DFT results

compound; space group; case; method; remark; result
amorphous-phase HfSiO4; -; one H2O molecule, at the bottleneck of one simulation cell, centered 1.93 Å from the nearest atom of the unperturbed glass, shortest guest–host contact H···O 1.71 Å; r²SCAN on r²SCAN+rVV10 geometries; "not checked against measurements; a learned potential made the glass; for the intact gas, which may also react with the glass; the gas only turns or shifts at the saddle; the barrier is only a lower bound for its path"; "permeation barrier (highest point on the lowest-barrier path through the glass, relative to the free gas) 0.90 eV; diffusion activation energy E_D (maximum along the most favourable pathway through the glass, measured from the most stable site) 2.46 eV"
Co2P; Pnma; -; RPBE//rev-vdW-DF2; "not checked against measurements; a lower electronic state may exist"; harmonic formation enthalpy at 298 K relative to solid Co and black P -0.470 eV/atom
electron-induced loss of a singly charged iodine cation from gas-phase POI2 leaving neutral POI and 2 free electrons; -; -; CCSD(T)//ωB97X-D3(BJ); not checked against measurements; reaction threshold energy from thermochemistry at 0 K 10.75 eV
gas-phase reaction HN(CH3)2 + cyclo[OSiH2OSiH2] → CH3N(CH3)SiH2OSiH2OH; -; "second reactant: a molecular model of a siloxane ring of two Si; surface modeled: silica"; ωB97X-D3(BJ); -; reaction-centre Si charge in the product by Hirshfeld partitioning 0.43 e
organosilicate glass (SiCOH) with one methyl group to three Si (modelled as Si30C10O55H30); -; one NH3 molecule; r²SCAN+rVV10; "not checked against measurements; the glass is a bond-switching model"; "binding energy at the deepest site in the host (free gas as zero, negative if bound, median across 5 cells) -0.45 eV; ΔE_sol with ZPE (most stable site, relative to the free gas, < 0 if bound, median of 5 cells) -0.39 eV"
α-quartz SiO2(0001) with 9.7 geminal silanols per nm², after replacing 6.3 OH per nm² by F; -; reaction OH(surface) + HF(g) → F(surface) + H2O(g), 1.44 nm² cell; rev-vdW-DF2//r²SCAN+rVV10; not checked against measurements; "cumulative average reaction energy up to this coverage, starting from zero -0.17 eV; average reaction energy from 3.5 per nm² to this coverage -0.18 eV"
gaseous Mo(acac)3; -; acac: acetylacetonate; ωB97M(2)//PBE0-D3(BJ); -; energy of the broken-symmetry doublet relative to the quartet 60.4 kJ/mol
amorphous In-Ga-O with In:Ga = 1:2; -; "O atom (bonded to 2 In and 2 Ga; 3.02 Å from the defect) at an O vacancy holding one H (charge +1; as H on metal; the missing O was bonded to 4 Ga; nearest metals Ga at 1.8 Å, Ga at 2.0 Å, Ga at 2.2 Å, Ga at 2.2 Å and Ga at 3.3 Å)"; HSE06 on r²SCAN geometries; "such values missed their lab check; a learned potential made the glass"; ¹⁷O quadrupole coupling C_Q (eQV_zz/h) -1.79 MHz